{"compound": "SiO2(0001) (α-quartz) with a surface hydroxyl density of 9.7 nm⁻² in the form of geminal silanols", "system": "etch step (*O)2SiF(OH) + HF(g) → (*O)SiF2(OH) + *OH (HF breaking the Si-O back bond), 1.44 nm² supercell", "method": "transition-state theory on RPBE//r2SCAN+rVV10", "remark": "r2SCAN+rVV10 missed its lab check on barriers", "log10 of the rate of crossing the barrier in s⁻¹ (from the gas at 1 Torr, per free site, 25 °C)": -22.8, "log10 of the rate of crossing the barrier in s⁻¹ (from the gas at 1 Torr, per free site, 250 °C)": -12.0, "log10 of the rate of crossing the barrier in s⁻¹ (from the gas at 1 Torr, per free site, 600 °C)": -6.1, "log10 of the rate constant of crossing the barrier in s⁻¹ (from the adsorbed state, 25 °C)": -16.1, "log10 of the rate constant of crossing the barrier in s⁻¹ (from the adsorbed state, 250 °C)": -3.8}
{"compound": "InGaZnO4", "space_group": "P2/m", "system": "pair made of the oxygen vacancy and gallium-site silicon, Ga and Zn ordered in rows, charge +1, C1 but nearly Cs symmetry, local vibrational mode: the 4th highest of 4, mostly of atoms other than the defect's Si", "method": "DFT (r2SCAN)", "share of the mode's kinetic energy (on an O 1.65 Å from the defect's Si, the higher in share of 2 such)": 0.37, "share of the mode's kinetic energy (on an O 1.65 Å from the defect's Si, the lower in share of 2 such)": 0.35, "share of the mode's kinetic energy (on an O 1.63 Å from the defect's Si)": 0.12, "share of the mode's kinetic energy (on an O 1.64 Å from the defect's Si)": 0.09, "share of the mode's kinetic energy (on the defect's Si)": 0.06}
{"compound": "a-Al2O3 (7.2 OH/nm²)", "system": "reaction O-H* + Si(nPr)Cl3 → O-Si(nPr)Cl2* + HCl (Si(nPr)Cl3 = trichloro(propyl)silane), surface cell area 1.11 nm²", "method": "r2SCAN+rVV10", "remark": "this method missed its lab check on barriers; includes a surface proton's move; one patch of a glass that a learned potential made; other bonds change too; the slab has a lower form", "activation barrier (from the adsorbed state) [eV]": 0.18}
{"compound": "a free-standing (110) film of 8 cation layers cut from polar orthorhombic (Pca21) HfO2", "system": "polar axis c, with 3 H2O taken up on each face per 36 Å² cell", "method": "r2SCAN+rVV10", "remark": "not checked against measurements", "surface stress along the cell's 5.04 Å edge (positive if tensile) [N/m]": -0.67, "surface stress perpendicular to the cell's 5.04 Å edge (positive if tensile) [N/m]": -0.78, "magnitude of the shear surface stress along the cell's 5.04 Å edge [N/m]": 0.00}